Computed values

V₂AlC (P6₃/mmc), substitutional Pd impurity at the Al site by r2SCAN meta-GGA => local magnetic moment on Pd 0 μ_B, relaxation volume ΔV_rel 2.4 Å3, minimum Pd-V distance 2.76 Å, minimum Pd-Al distance 2.79 Å
Ta2AlC (P63/mmc), Pd migration by the interstitial mechanism by r2SCAN meta-GGA => local magnetic moment on Pd in the most stable configuration 0 μ_B, relaxation volume Ω_rel of the lowest-energy state 13.4 Å3, closest Pd-Al contact in the lowest-energy structure 2.26 Å, closest Pd-Ta contact in the lowest-energy structure 2.85 Å
Ti₂N (P4₂/mnm), vacancy-mediated migration of Pd, on Ti's site, paired with a vacancy of Ti by r2SCAN meta-GGA => local magnetic moment on Pd in the most stable configuration 0 μ_B, relaxation volume Ω_rel of the lowest-energy state -1.9 Å3, closest Pd-N contact in the lowest-energy structure 2.11 Å